With HSE06, we obtain for tetragonal LaAgOTe (#129) a magnetic moment of 0.0 μB per atom.
Calculations on cubic Sm$_{3}$Au$_{3}$Bi$_{4}$ (#220) with HSE06 (remark: 4f moments left out) yield a magnetic moment of 0.0 μB per atom.
With PBEsol, we obtain for hexagonal CaGaGe (#194) (wavelength: 555, thickness: 200) a least plasma energy over polarisations of 2.25 eV, a ratio of the second-greatest to the greatest of the three principal plasma energies of 1, a reflectance at 555 nm of 56 %, a plasmonic quality −ε1/ε2 at 555 nm of 0.00, a lightness L* of 79 and a redness a* of 0.00.
Calculations on V2Sb24O41 (P222) with r²SCAN yield a density of 5.99 g/cm³, an energy above competing phases of 65 meV/atom and a cohesive energy of 4.25 eV/atom.
With HSE06, we obtain for triclinic In$_{3}$AsSe$_{6}$ (#2) a least vertical distance from the electrons' band to the next, near its edge, in HSE06, up to 5 eV of 0.03 eV.
Calculations on ZrTi2O (Cmmm) with r²SCAN yield a volume of 15 Å³ per atom.
Calculations on monoclinic ZrSnO$_{4}$ (#13) (bands: hse06, direction: fastest, kelvin: 300, field: 100, length: 50) with ensemble Monte Carlo (on r2SCAN's valleys corrected by HSE06) (remark: with couplings borrowed from higher states) yield a maximum drift velocity of electrons of 1.299 10⁷ cm/s, a field at which electrons reach 90% of their maximum velocity of 950 kV/cm, a drift velocity of electrons at 100 kV/cm of 0.41 10⁷ cm/s, a mean energy of electrons at 100 kV/cm of 0.046 eV, a mean velocity of electrons over their first 50 nm at 100 kV/cm of 0.40 10⁷ cm/s and an electron mobility along the field by Monte Carlo of 53 cm²/(V s).
With r2SCAN+rVV10, we obtain for monoclinic Rb$_{2}$PuSe$_{3}$ (#12) a density of 5.47 g/cm³, an energy above competing phases of 8 meV/atom and a cohesive energy of 3.83 eV/atom.
With optB86b-vdW, we obtain for MgZn2N2 (P-3m1) a density of 5.53 g/cm³ and an energy above competing phases of 30 meV/atom.
With r2SCAN+rVV10, we obtain for monoclinic CsTeSe$_{3}$ (#14) a density of 4.92 g/cm³, an energy above competing phases of -19 meV/atom and a cohesive energy of 2.85 eV/atom.
With r2SCAN+rVV10, we obtain for a (102) slab of orthorhombic Pr$_{3}$GaTe$_{2}$ (#70) a surface energy of 0.9 J/m².
With r²SCAN, we obtain for LaGe (Pnma) a density of 6.51 g/cm³, an energy above competing phases of 14 meV/atom, a cohesive energy of 4.83 eV/atom and a states at Fermi level of 0.74 per eV per atom.